3R-ZrCl2 in R3m was studied in B3LYP (remark: it relaxed far from the starting structure), where its computed E_gap equals 2.0 eV.